First-principles data

Task: estimate the scalar-relativistic r2SCAN result for a neutral Br atom interacting with a neutral Os atom in vacuum (lowest electronic state found).
Answer: HOMO level at 0.8 Å separation -4.73 eV, HOMO level at 0.9 Å separation -4.74 eV, HOMO level at 1 Å separation -5.13 eV, HOMO level at 1.1 Å separation -4.46 eV, HOMO level at 1.2 Å separation -4.26 eV and HOMO level at 1.3 Å separation -4.21 eV